Calculated properties

crystal	symmetry	case	theory	remark	result
RhAl	Pm-3m	interstitial He, under 1 bar of He, if no compound forms	r2SCAN	not checked against measurements	log10 of the solubility in He atoms per host atom (100 °C) -81.3; log10 of the solubility in He atoms per host atom (400 °C) -47.5; log10 of the solubility in He atoms per host atom (800 °C) -31.8
reaction Ti(N(CH3)2)2Cl2* → Ti(N(CH3)2)Cl2* + N(CH3)2* on Si-terminated C54-TiSi2(111) precovered with 3.7 N(CH3)2 per nm²	-	cell cross-section 1.36 nm^2	rev-vdW-DF2	this method missed its lab check on clean surfaces' barriers; the barrier may be too high, as the path starts above the reactants' lowest state; the layer rearranges into a higher form than its reference, and a lower one may exist; it binds differently on the clean surface	energy of the transition state less that on the clean surface, both relative to the gas 3.42 eV